Calculated properties

1. InAl7N8 (Cm), B on In's site, an ordered alloy: DFT-HSE06 (remark: a charge may not be stable) highest stable charge 2 e, lowest stable charge 0.00 e
2. AlSb (F-43m), interstitial Ti: r²SCAN+rVV10 with HSE06 band edges (remark: a lower state may be missing; a charge may not be stable) highest stable charge 2 e
3. trigonal tellurium (P3121), substitutional germanium impurity: DD-RSH-CAM (remark: a further charge may be stable; this method missed its lab check) highest stable charge 0.00 e, lowest stable charge -2 e
4. β-trisilicon tetranitride, substitutional carbon impurity at the silicon site: r²SCAN with HSE06 band edges highest stable charge 1 e, lowest stable charge -2 e
5. 3C-SiC (F-43m), Hf on C's site: r²SCAN with HSE06 band edges (remark: a charge may not be stable) highest stable charge 4 e
6. zinc-blende indium monoarsenide, substitutional zirconium impurity at the indium site: r²SCAN+rVV10 with HSE06 band edges (remark: this method missed its lab check) highest stable charge 1 e, lowest stable charge 0.00 e
7. Co_W in free-standing monolayer 2H-WSe2: DFT-HSE06 (remark: a charge is only barely stable) highest stable charge 1 e, lowest stable charge -2 e
8. zinc-blende ZnSe, substitutional boron impurity at the selenium site: DFT-HSE06 highest stable charge 1 e, lowest stable charge -2 e
9. alpha-aluminum(III) oxide, nickel at an interstitial site: r²SCAN with HSE06 band edges (remark: a lower state may be missing; the carriers may be the host's own; a charge may not be stable) highest stable charge 4 e
10. Al7BN8 (Cm), substitutional tungsten impurity at the aluminum site, an ordered alloy, on the 4b site with 4 N neighbours at a mean 1.90 Å: r²SCAN with HSE06 band edges highest stable charge 3 e
11. CuAu-ordered GaAlAs2, substitutional germanium impurity at the aluminum site, an ordered alloy: r²SCAN with HSE06 band edges (remark: a further charge may be stable; this method missed its lab check) highest stable charge 1 e, lowest stable charge 0.00 e
12. rhombohedral moly disulfide, substitutional tin impurity at the sulfur site, on the 3a site with 3 Mo neighbours at a mean 2.40 Å: DD-RSH-CAM (remark: a charge may not be stable) highest stable charge 1 e